Calculations on platinum-site beryllium in Ti3Pt (space group Pm-3n) (1 in 8) with SevenNet-0 (machine-learned potential) yield a substitution energy of 2.6 eV.
With r2SCAN, we obtain for aluminum-site cadmium (next to 10 Al and 2 Si) in Al8Si (space group I4/mmm) (1 in 64) a substitution energy of 0.8 eV.
Calculations on oxygen-site fluorine (site 3 of 3) in tungstia (space group P2_12_12_1) (1 in 24) with r2SCAN (remark: doubtful) yield a substitution energy of -1.0 eV.
Calculations on Mo substituting for Fe (next to 12 Ni) in MnFe3Ni8 (space group F222) (1 in 9) with r2SCAN yield a substitution energy of 0.6 eV.
Calculations on rhodium-site ruthenium in Hf3RhCu2Al3 (space group P31m) (1 in 6) with HSE06 yield a substitution energy of 1.1 eV.
With r2SCAN, we obtain for vanadium-site manganese in VPt4 (space group C2/m) (1 in 6) (remark: doubtful) a substitution energy of 0.2 eV.
Calculations on aluminum-site sodium (11-fold site) in Cu2Al3 (space group P-3m1) (1 in 27) with r2SCAN (remark: doubtful) yield a substitution energy of 0.9 eV.
With LDA, we obtain for tin-site lead in half-Heusler TaCoSn (1 in 8) a substitution energy of 1.2 eV.
With HSE06, we obtain for N substituting for O (5-fold site) in Ba2CuWO6 (space group I4/mmm) (1 in 24) (remark: doubtful: it includes the strain energy of another functional's geometry) a substitution energy of 6.4 eV.
With MACE-MPA-0+D3(BJ) (machine-learned potential), we obtain for P substituting for O (3-fold site) in Bi12SnO20 (space group I23) (1 in 20) a substitution energy of 4.4 eV.
Calculations on Ta substituting for Co in Heusler MnCo2Si (space group Fm-3m) (1 in 16) with PBEsol yield a substitution energy of 1.5 eV.
Calculations on Rh substituting for In (site 2 of 2) in epsilon-InSe (space group P-6m2) (1 in 16) with PET-OMat-S+D3(BJ) (machine-learned potential) yield a substitution energy of 2.2 eV.
Calculations on Li substituting for Zr in cubic BaZrO3 (space group Pm-3m) (1 in 8) with r²SCAN+rVV10 yield a substitution energy of 12.2 eV.
Calculations on calcium-site scandium in calcium monoaluminate (space group P2_1/m) (1 in 4) with PBEsol yield a substitution energy of 1.7 eV.
With PBEsol, we obtain for carbon-site silicon in Ti3PtC2 (space group P6_3/mmc) (1 in 16) a substitution energy of 3.6 eV.
Calculations on hafnium-site zirconium in HfTi5C3 (space group C2/m) (1 in 4) with r2SCAN yield a substitution energy of 0.2 eV.
With r²SCAN+rVV10, we obtain for indium-site iron (9-fold site) in La5In3O (space group Fmmm) (1 in 12) a substitution energy of 3.1 eV.
Calculations on aluminum-site zinc (site 3 of 3) in InGaAl3Sb5 (space group P1) (1 in 9) with PBEsol (remark: doubtful) yield a substitution energy of 0.4 eV.
With PBEsol, we obtain for C substituting for N (site 4 of 6) in Sc2In3AlN6 (space group Pmm2) (1 in 12) a substitution energy of 3.6 eV.
Calculations on a substitutional tin dopant in nickel (1 in 27) with TM (remark: doubtful: it includes the strain energy of another functional's geometry) yield a substitution energy of -0.4 eV.
With MACE-MPA-0 (machine-learned potential), we obtain for aluminum-site tungsten (11-fold site) in Pt2Al3 (space group P-3m1) (1 in 27) a substitution energy of 3.0 eV.
With PBEsol, we obtain for bismuth-site lead in Pd9CuBi2 (space group P4/mmm) (1 in 4) a substitution energy of 0.1 eV.
Calculations on copper-site bismuth in Cu2SnTe3 (space group Cm) (1 in 10) with PET-MAD-S 1.6 (machine-learned potential) yield a substitution energy of 1.4 eV.
With SOGGA11, we obtain for hafnium-site gold in cotunnite hafnium(IV) oxide (space group Pnma) (1 in 8) a substitution energy of 12.9 eV.